{"formula": "La5Ge2Te", "sg": "Fmmm", "case": "neutral Te vacancy (V_Te), supercell size: 32 atoms", "xc": "HSE06", "DOS within ~0.4 eV of E_F [states/eV per atom]": 0.854}
{"formula": "Ti4PdCo", "sg": "P2/m", "xc": "OFR2", "DOS within ~0.4 eV of E_F [states/eV per atom]": 0.829}